At the r2SCAN level, Cu3Ti in P6_3/mmc, hexagonal shows a calculated energy band gap of 0.00 eV.
At the HSE06 level, the (010) surface of Bi3AsS3 in P21/m (6.2 Å film) shows a calculated energy band gap of 0.42 eV.
At the r2SCAN level, the NiCo2La6(11-20) surface in P-31m, trigonal (film thickness 10.3 Å) shows a calculated energy band gap of 0.00 eV.
At the LDA level, Ir2B3 in P6_3/mmc, hexagonal shows a calculated energy band gap of 0.00 eV.